First-principles data

[PET-OMat-S+D3(BJ) (machine-learned potential)] silicon carbide [No. 65], (001) biaxial strain, ε = +1.6%: energy relative to the unstrained cell = 6.434 meV/atom, mean in-plane stress, positive in tension = 4.303 GPa